zirconium disulphide, free-standing 2D crystal, in-plane ε_xx = ε_yy = -2%
functional: GFN1-xTB (tight binding)
lowest zone-center optical phonon frequency (negative if imaginary): 179.2 cm⁻¹

K5TeCl3 [P-62m]
functional: DFT-LDA
E_f: -1.5 eV per atom